* sellaite (MgF2), (101) slab, 7.7 Å film: GGA-PBE surface energy 0.72 J/m²
* HfZrNbN3(100) surface [P21/m, monoclinic], 11.2 Å film: MACE-MPA-0 (machine-learned potential) surface energy 2.22 J/m²
* Ga3AlP2As2(010) surface [Cm, monoclinic], 3.9 Å film: revPBE (remark: doubtful: it includes the strain energy of another functional's geometry) surface energy 0.43 J/m²
* Ru2NiCu(11-20) surface [R-3m, rhombohedral], 6.5 Å film: GGA-PBE surface energy 2.53 J/m²
* Zn3S2Se(010) surface [Cc, monoclinic], 17.2 Å film: PET-OMat-S (machine-learned potential) surface energy 0.35 J/m²
* Ni3In2Bi2(110) surface [C2/m, monoclinic], 11.9 Å film: GGA-PBEsol (remark: doubtful: it includes the strain energy of another functional's geometry) surface energy 1.20 J/m²
* GeSiCSn [R3m], (11-20) surface, 3.7 Å film: GGA-PBEsol surface energy 0.93 J/m²
* Li2GeO3(100) surface [Cmc21, orthorhombic], 14.4 Å film: rigid-ion Morse (force field) surface energy 0.73 J/m²
* hexagonal Li3Sb [P63/mmc], (0001) surface, 12.5 Å film: MACE-MPA-0+D3(BJ) (machine-learned potential) surface energy 0.66 J/m²
* CdCu2(110) surface [I4/mmm, tetragonal], 10.9 Å film: PET-MAD-S 1.6 (machine-learned potential) surface energy 1.17 J/m²
* theta-Al2O3(001) surface, 5.5 Å film: MACE-MPA-0+D3(BJ) (machine-learned potential) surface energy 1.23 J/m²; vs measured: Al2O3 (phase not stated): mean surface energy = 0.905 J/m² (face)
* WC-type NbN [P-6m2], (11-20) surface, 5.9 Å film: GGA-PBEsol (remark: doubtful: it includes the strain energy of another functional's geometry) surface energy 3.11 J/m²
* half-Heusler ScPdSb(110) surface, 4.4 Å film: GGA-PBEsol surface energy 1.31 J/m²
* ZnWO4 [P2/c], (010) surface, 17.5 Å film: GGA-PBEsol (remark: doubtful: it includes the strain energy of another functional's geometry) surface energy 0.41 J/m²
* β-Si3N4(0001) surface [P63/m, hexagonal], 4.4 Å film: PBE+D3(BJ) surface energy 3.20 J/m²; vs measured: Si3N4 (phase not stated): mean surface energy = 1.8 J/m² (clean powder)
* B1 HfC(001) surface, 11.5 Å film: GGA-PBEsol surface energy 1.97 J/m²; vs measured: HfC (phase not stated): mean surface energy = 1.825 J/m² (1773 K, multiphase equilibrium)
* SrAg2Sn2(100) surface [I4/mmm, tetragonal], 6.9 Å film: GGA-PBE surface energy 0.68 J/m²
* Fe2PtPd(110) surface [Pmmm, orthorhombic], 6.6 Å film: PET-OMat-S (machine-learned potential) surface energy 1.69 J/m²
* B3As2Sb(100) surface [Imm2, orthorhombic], 6.9 Å film: revPBE (remark: doubtful: it includes the strain energy of another functional's geometry) surface energy 1.16 J/m²
* Na2Zn(101) surface [I4/mcm, tetragonal], 4.5 Å film: MACE-MPA-0 (machine-learned potential) surface energy 0.26 J/m²
* ordered Ga0.2Al0.8P(100) surface [Imm2, orthorhombic], 7.7 Å film: PET-OMAD-S+D3(BJ) (machine-learned potential) surface energy 1.27 J/m²
* Ti2CN(010) surface [Pmmn, orthorhombic], 6.4 Å film: GGA-PBE (remark: doubtful: it includes the strain energy of another functional's geometry) surface energy 1.35 J/m²
* C49-TiSi2(001) surface, 8.8 Å film: r2SCAN meta-GGA (remark: doubtful: it includes the strain energy of another functional's geometry) surface energy 1.66 J/m²
* MnNi4 [I4/mmm], (110) surface, 6.9 Å film: vdW-DF (remark: doubtful: it includes the strain energy of another functional's geometry) surface energy 2.43 J/m²